Tm2Ni2In in #65 by DFT-r2SCAN -> shear modulus 42.2 GPa, Young's modulus 109 GPa, Poisson ratio 0.30, density 9.80 g/cm³, hydrostatic bulk modulus 89.4 GPa, universal anisotropy index 0.87